Simulation summary

According to DFT (PBEsol), Li2Cu [#123] (keeping the Ag2Cu lattice) has a ρ_0 × λ (∥ c) of 13.39 10⁻¹⁶ Ω m².
According to r2SCAN meta-GGA, ZnCu5 [#123] has a ρ_0 × λ (∥ c) of 8.377 10⁻¹⁶ Ω m².
At the r2SCAN meta-GGA level, YAuNiGe2 [I-4m2] (on the lattice of YCuNiGe2) shows a ρ_0 × λ (∥ c) of 9.303 10⁻¹⁶ Ω m².
According to r2SCAN meta-GGA, Ti2Pd3Ag [#99] (keeping the Hf2Pd3Ag lattice) has a ρ_0 × λ (∥ c) of 27.39 10⁻¹⁶ Ω m².
At the r2SCAN meta-GGA level, HfRu2Si2 [I4/mmm] (on the lattice of HfNi2Si2) shows a ρ_0 × λ (∥ c) of 6.690 10⁻¹⁶ Ω m².
According to DFT (PBEsol), CaAgCu [#129] has a ρ_0 × λ (∥ c) of 32.46 10⁻¹⁶ Ω m².
At the r2SCAN meta-GGA level, η-Hf3N2 [#166] shows a ρ_0 × λ (∥ c) of 16.50 10⁻¹⁶ Ω m².
At the DFT (PBEsol) level, ordered Ba0.5Sr0.5 [#194] shows a ρ_0 × λ (∥ c) of 28.65 10⁻¹⁶ Ω m².
According to r2SCAN meta-GGA, ScPt3Al2 [#123] has a ρ_0 × λ (∥ c) of 20.56 10⁻¹⁶ Ω m².
At the r2SCAN meta-GGA level, IrSn2 [#140] (keeping the CoSn2 lattice) shows a ρ_0 × λ (∥ c) of 19.77 10⁻¹⁶ Ω m².
At the DFT (PBEsol) level, CaCd5 [#191] (keeping the CaAu5 lattice) shows a ρ_0 × λ (∥ c) of 12.53 10⁻¹⁶ Ω m².
According to DFT (PBEsol), Ag2AuIn [R3m] (on the lattice of Ag2ZnIn) has a ρ_0 × λ (∥ c) of 11.49 10⁻¹⁶ Ω m².
According to r2SCAN meta-GGA, LaPt2Zn3 [#191] (keeping the SrPt2Zn3 lattice) has a ρ_0 × λ (∥ c) of 6.937 10⁻¹⁶ Ω m².
According to r2SCAN meta-GGA, BaCuZn3 [#107] (keeping the BaPtZn3 lattice) has a ρ_0 × λ (∥ c) of 20.20 10⁻¹⁶ Ω m².
According to r2SCAN meta-GGA, ZnSc3Ru2 [P4/mmm] has a ρ_0 × λ (∥ c) of 9.579 10⁻¹⁶ Ω m².
According to r2SCAN meta-GGA, MoTaN [#129] (keeping the ZrTaN lattice) has a ρ_0 × λ (∥ c) of 13.01 10⁻¹⁶ Ω m².
According to r2SCAN meta-GGA, Y3InN [#221] (ε_biax = +0.75% in the (001) plane) has a ρ_0 × λ (∥ c) of 23.54 10⁻¹⁶ Ω m², a strain energy per atom of 1.623 meV atom⁻¹ and a direction-averaged in-plane stress σ_ip (positive for tension) of 1.507 GPa.
At the DFT (PBEsol) level, Be5Hf [#191] shows a ρ_0 × λ (∥ c) of 20.06 10⁻¹⁶ Ω m².
At the DFT (PBEsol) level, ZnAg5 [#123] shows a ρ_0 × λ (∥ c) of 9.495 10⁻¹⁶ Ω m².
At the r2SCAN meta-GGA level, Ti3C2N [#164] shows a ρ_0 × λ (∥ c) of 19.23 10⁻¹⁶ Ω m².
According to r2SCAN meta-GGA, TaZrVN3 [#174] (keeping the TaNbVN3 lattice) has a ρ_0 × λ (∥ c) of 13.07 10⁻¹⁶ Ω m².
At the r2SCAN meta-GGA level, SrLuZn2Si2 [#164] shows a ρ_0 × λ (∥ c) of 79.99 10⁻¹⁶ Ω m².
According to DFT (PBEsol), Sc2SeP [#166] (remark: doubtful) has a ρ_0 × λ (∥ c) of 22.98 10⁻¹⁶ Ω m².
According to r2SCAN meta-GGA, BaSrZn [#123] has a ρ_0 × λ (∥ c) of 29.80 10⁻¹⁶ Ω m².